Simulation summary

Calculations on KAgFe2Te4 [P2] with r²SCAN+rVV10 yield a lead of parallel spins over the best other order of -279 meV per magnetic atom.
Calculations on FeNa2O6Ru [R3] with r²SCAN yield a calculated least direct gap of 0.67 eV.
With LDA, we obtain for Co3Th7 [P63mc] a formation energy of -0.3 eV/atom.
With r²SCAN+U, we obtain for CoFe3Li4O8 [P1] a volume of 11 Å³/atom.
With r²SCAN, we obtain for Cu2O2Zn [P41212] a density of 6.20 g/cm³, an energy above competing phases of 54 meV/atom and a cohesive energy of 3.89 eV/atom.
With HSE06, we obtain for Bi2O5Tc [C2/m] a formation energy of -1.3 eV/atom.
Calculations on AlOBr [Pca21] with GGA-PBE yield a volume of 23 Å³/atom.
Calculations on B2BeW2 [P4/mbm] with r²SCAN yield a density of 13.18 g/cm³, an energy above competing phases of 100 meV/atom, a cohesive energy of 6.69 eV/atom and a states at Fermi level of 0.58 per eV per atom.